Computed values

r2SCAN predicts that SiSb (P6̄m2, hexagonal) has a density of 3.78 g/cm3, an energy above the convex hull of competing phases of 122 meV/atom and an E_coh of 3.48 eV atom⁻¹.
r2SCAN gives a (001)-oriented CaCo₅P₃ surface (Cmcm, orthorhombic) a surface energy σ of 1.71 J/m2.
r2SCAN gives Fe2TiAl (Fm-3m) a density of 6.26 g/cm3, an energy above the convex hull of competing phases of 40 meV/atom and a total density of states (TDOS) at E_F of 0.57 per eV per atom.
r2SCAN gives a (101̄0)-oriented LiMgH₃ surface (R3c, rhombohedral) a surface energy σ of 0.67 J/m2.
r2SCAN predicts that MgZn₂P₂ (P4̄m2, tetragonal) has a net spin moment of 0.00 Bohr magnetons per atom.
HSE06 gives KBe₄P₃ (P4/mmm, tetragonal) a dE_g/d ln V of the lowest direct gap (HSE06) of 0.67 eV.
r2SCAN+U gives cobalt pyrovanadate (Co₂V₂O₇) (P2₁/c, monoclinic) a bulk elastic modulus of 109 GPa.
r2SCAN gives AgCr₅S₈ (Cm, monoclinic) a rigidity modulus of 32.4 GPa and an E-modulus of 80 GPa.
AMSET (on r2SCAN's bands) predicts that chalcopyrite zinc silicon arsenide has an electron drift mobility in the PV cell of 549.3 cm²/(V s) and a hole mobility (μ_h) of the cell's absorber of 489.9 cm²/(V s).
r2SCAN gives Sc3Cu2Ga (P-3m1) an atomic volume of 17.6 A^3/atom.
r2SCAN gives a (331)-oriented Fe₂CoAl surface (F4̄3m, cubic) a surface energy σ of 2.38 J/m2.
PBEsol+DMFT at 600 K with a fixed double counting predicts that Fe₄CoSiB₂ (I4/mcm, tetragonal) has a minimum of the magnetic-ion character at the VBM and at the CBM (DMFT, 0 if gapless or if the gap is set by a wide band) of 0.00 % and an average long-lived magnetic moment of the Fe atoms from DMFT of 0.97 Bohr magnetons.